Simulation summary

Ge3Sn2SiN8 (Pm) was studied in PW91 (remark: doubtful: it includes the strain energy of another functional's geometry), where its energy of mixing from Ge3Si3N8 and Ge3Sn3N8 in the P-6 structure equals 55.51 meV/atom.